Simulation summary

Compound  System  Functional  Remark  ⁷¹Ga NMR quadrupolar coupling parameter C_Q [MHz]  Asymmetry parameter η of the electric field gradient tensor
amorphous InGaZnO4 with a low mass density of 5.24 g cm⁻³  Ga atom (bonded to 5 O; 3.97 Å from the defect) at an O vacancy holding one H (charge +1; as H on metal; the missing O was bonded to 2 In and 1 Ga; nearest metals In at 2.0 Å, Ga at 2.0 Å, In at 2.1 Å, Ga at 3.0 Å and In at 3.5 Å)  r2SCAN  such values missed their lab check; a learned potential made the glass  -8.6  0.45